First-principles data

formula  symmetry  theory  result
Pb18PdTiO22  I4  HSE06+D3  calculated band gap with SOC 2.14 eV; calculated density 9.47 g/cm³; E_hull (compound itself excluded from the hull) 68 meV atom⁻¹
MgZn15Be16Te32  I-4m2  HSEsol  calculated band gap with SOC 2.14 eV; calculated density 5.44 g/cm³; E_hull (compound itself excluded from the hull) 26 meV atom⁻¹
In7AlP8  F-43m  HSE06  calculated band gap with SOC 1.62 eV; calculated density 4.48 g/cm³; E_hull (compound itself excluded from the hull) 11 meV atom⁻¹
NaCu11Nb4Te16  I-42m  HSEsol  calculated band gap with SOC 1.44 eV; calculated density 6.03 g/cm³; E_hull (compound itself excluded from the hull) 33 meV atom⁻¹
Sr11ZnV24O72  Pm  HSE06  calculated band gap with SOC 4.18 eV
Be8Si8SbAs3P12  C2  HSE06  calculated band gap with SOC 1.44 eV; calculated density 3.03 g/cm³; E_hull (compound itself excluded from the hull) 22 meV atom⁻¹
Sr7MgNb16O32  Cm  r²SCANh  calculated band gap with SOC 1.80 eV; calculated density 5.96 g/cm³; E_hull (compound itself excluded from the hull) 20 meV atom⁻¹
Bi16Zr7SiO40  Cm  r2SCAN  calculated band gap with SOC 1.60 eV
BaCa7Zr12O32  Cm  HSE06  calculated band gap with SOC 5.39 eV
Mg15CdTe8S8  C2  HSEsol  calculated band gap with SOC 3.05 eV; calculated density 3.34 g/cm³; E_hull (compound itself excluded from the hull) 67 meV atom⁻¹
MgZn7Ta8O28  C2  r²SCANh  calculated band gap with SOC 4.85 eV; calculated density 7.03 g/cm³; E_hull (compound itself excluded from the hull) 91 meV atom⁻¹
Tl8TeS7O24F8  Cm  HSE06  calculated band gap with SOC 4.12 eV; calculated density 4.87 g/cm³; E_hull (compound itself excluded from the hull) 46 meV atom⁻¹